Calculated properties

With HSE06, we obtain for missing O atom with S added, near the boundary of amorphous Al₂O₃ on amorphous InGaZnO₄ (z = 0.2 Å into amorphous InGaZnO₄, with z = 0 at interface 1) (remark: one site in one model; a lower structure may be missing; not checked against measurements) a detachment energy of sulfur as a free atom, with the charge state staying at +2 of 2.15 eV and a binding energy Eb referenced to an isolated S atom, positive for a bound state, for the Fermi level at the conduction band minimum of amorphous InGaZnO₄ of 3.03 eV.

Calculations on an O vacancy with added S near the interface of amorphous HfO2 on amorphous In2O3 (2.0 Å into the amorphous HfO2 from interface 1) with HSE06 (remark: one site in one model; not checked against measurements) yield a detachment energy of sulfur as a free atom, with the charge state staying at 0 of 3.96 eV.